Computed values

At the a dielectric-dependent hybrid + SOC level, the BaTiO3–Sr0.5Pb0.5Sn0.25Ti0.75O3 heterointerface, pseudomorphic on SrTiO3(001) (remark: this method failed a lab check: barrier for electrons) shows a conduction-band offset (Sr0.5Pb0.5Sn0.25Ti0.75O3 minus BaTiO3) of 0.009 eV.
At the HSE06 + SOC level, the GaN–In0.125Al0.6875Ga0.1875N heterointerface, pseudomorphic on GaN(10−10) shows a conduction-band offset (In0.125Al0.6875Ga0.1875N minus GaN) of 0.274 eV and a computed band gap of GaN of 3.222 eV.
At the HSE06 + SOC level, the AlSb–In0.125Al0.0625Ga0.8125Sb heterointerface, pseudomorphic on GaSb(001) shows a conduction-band offset (In0.125Al0.0625Ga0.8125Sb minus AlSb) of -0.450 eV, a valence-band offset (AlSb minus In0.125Al0.0625Ga0.8125Sb) of -0.467 eV, a computed band gap of AlSb of 1.456 eV and a computed band gap of In0.125Al0.0625Ga0.8125Sb of 0.539 eV.
At the a dielectric-dependent hybrid + SOC level, the β-(AlxGa1−x)2O3 (x = 0.375)–β-Al0.25In0.25Ga1.5O3 heterointerface, pseudomorphic on β-Al0.25In0.25Ga1.5O3(010) shows a conduction-band offset (β-Al0.25In0.25Ga1.5O3 minus β-Al0.75Ga1.25O3) of -0.711 eV, a computed band gap of β-Al0.75Ga1.25O3 of 5.647 eV and a computed band gap of β-Al0.25In0.25Ga1.5O3 of 4.944 eV.
At the HSE06 + SOC level, the ZnSe–MgS0.6875Se0.25Te0.0625 heterointerface, pseudomorphic on GaAs(110) shows a conduction-band offset (MgS0.6875Se0.25Te0.0625 minus ZnSe) of 0.532 eV, a valence-band offset (ZnSe minus MgS0.6875Se0.25Te0.0625) of 0.640 eV, a computed band gap of ZnSe of 2.318 eV and a computed band gap of MgS0.6875Se0.25Te0.0625 of 3.490 eV.
At the HSE06 + SOC level, In0.0625Al0.9375As0.6875P0.3125/GaAs on GaAs(001) shows a conduction-band offset (GaAs minus In0.0625Al0.9375As0.6875P0.3125) of -0.025 eV, a valence-band offset (In0.0625Al0.9375As0.6875P0.3125 minus GaAs) of -0.630 eV, a computed band gap of In0.0625Al0.9375As0.6875P0.3125 of 1.959 eV and a computed band gap of GaAs of 1.304 eV.
At the HSE06 + SOC level, the InxGa1−xP (x = 0.75)–HgxZn1−xS (x = 0.3125) heterointerface, pseudomorphic on Ge(110) (remark: this method failed a lab check: barrier for electrons) shows a conduction-band offset (Hg0.3125Zn0.6875S minus In0.75Ga0.25P) of -0.481 eV.
At the HSE06 + SOC level, the InxAl1−xAs (x = 0.75)–InAs1−xPx (x = 0.75) heterointerface, pseudomorphic on InP(001) shows a conduction-band offset (InAs0.25P0.75 minus In0.75Al0.25As) of 0.002 eV, a valence-band offset (In0.75Al0.25As minus InAs0.25P0.75) of 0.213 eV, a computed band gap of In0.75Al0.25As of 0.878 eV and a computed band gap of InAs0.25P0.75 of 1.094 eV.
At the HSE06 + SOC level, In0.6875Ga0.3125P/In0.0625Al0.9375As0.875Sb0.125 on GaAs0.8125P0.1875(001) shows a conduction-band offset (In0.0625Al0.9375As0.875Sb0.125 minus In0.6875Ga0.3125P) of 0.059 eV, a valence-band offset (In0.6875Ga0.3125P minus In0.0625Al0.9375As0.875Sb0.125) of -0.230 eV, a computed band gap of In0.6875Ga0.3125P of 1.687 eV and a computed band gap of In0.0625Al0.9375As0.875Sb0.125 of 1.515 eV.
At the HSE06 + SOC level, the AlxGa1−xP (x = 0.1875)–ZnxMg1−xS (x = 0.875) heterointerface, pseudomorphic on Al0.1875Ga0.8125P(110) (remark: this method failed a lab check: barrier for electrons) shows a conduction-band offset (Zn0.875Mg0.125S minus Al0.1875Ga0.8125P) of -0.006 eV.
At the HSE06 + SOC level, the InAs1−xPx (x = 0.5625)–In0.3125Ga0.6875As0.4375Sb0.5625 heterointerface, pseudomorphic on InAs0.4375P0.5625(001) shows a conduction-band offset (In0.3125Ga0.6875As0.4375Sb0.5625 minus InAs0.4375P0.5625) of 0.213 eV, a valence-band offset (InAs0.4375P0.5625 minus In0.3125Ga0.6875As0.4375Sb0.5625) of -0.682 eV, a computed band gap of InAs0.4375P0.5625 of 0.876 eV and a computed band gap of In0.3125Ga0.6875As0.4375Sb0.5625 of 0.407 eV.
At the HSE06 + SOC level, the Zn0.6875Cd0.3125Se0.8125Te0.1875–Hg0.6875Cd0.3125S0.8125Te0.1875 heterointerface, pseudomorphic on InP(001) shows a conduction-band offset (Hg0.6875Cd0.3125S0.8125Te0.1875 minus Zn0.6875Cd0.3125Se0.8125Te0.1875) of -1.118 eV, a valence-band offset (Zn0.6875Cd0.3125Se0.8125Te0.1875 minus Hg0.6875Cd0.3125S0.8125Te0.1875) of -0.040 eV, a computed band gap of Zn0.6875Cd0.3125Se0.8125Te0.1875 of 1.674 eV and a computed band gap of Hg0.6875Cd0.3125S0.8125Te0.1875 of 0.516 eV.